formula & symmetry & system & functional & remark & valence band maximum below the vacuum level [eV] \\
\hline
NaHF2 & Pnnm & (001) surface, 8.6 Å film & SCAN & - & 8.44 \\
SnZnSSe & - & free-standing 2D crystal & HSE06 hybrid DFT & doubtful & 6.18 \\
SrCa5O6(010) slab & #12 & film 5.1 angstroms in thickness & r2SCAN meta-GGA & - & 3.38 \\
SnSe5 & #12 & free-standing 2D crystal, 4-layer-thick film & HSE06+D3 & - & 6.06 \\